MACE-MPA-0 (machine-learned potential) gives rhombohedral CdIn2O6Si [R3] a volume per atom of 11.5 Å^3/atom. r2SCAN+rVV10 predicts that Fe2Ni9Si [P4/mmm] has a volume per atom of 10.6 Å^3/atom. r2SCAN predicts that Ti4PtGa [I422] has a volume per atom of 16.7 Å^3/atom. PBEsol gives LiYbCd [P-6m2] (-4.5% uniaxial strain along [11-20]) a volume per atom of 23.7 Å^3/atom. HSE12s gives monoclinic Al2MoTa2W3 [Pm] a volume per atom of 15.8 Å^3/atom. r2SCAN predicts that orthorhombic Au2GaNi3 [Cmmm] has a volume per atom of 13.3 Å^3/atom. PBEsol predicts that hexagonal CTaTi2 [P6_3/mmc] (under 10 GPa pressure) has a volume per atom of 13.2 Å^3/atom. r2SCAN gives Pd2CdIn5 [Amm2] a volume per atom of 21.5 Å^3/atom. LDA gives trigonal GeIn4STe6 [P-3m1] a volume per atom of 27.8 Å^3/atom. r2SCAN predicts that orthorhombic Al4Co2CuNi [Pmm2] has a volume per atom of 11.8 Å^3/atom. PET-MAD-S 1.6 (machine-learned potential) predicts that tetragonal SSe2Sn4Te [P4mm] has a volume per atom of 28.9 Å^3/atom. PET-OMat-S (machine-learned potential) predicts that LaPbBi2 [P4/mmm] has a volume per atom of 31.5 Å^3/atom.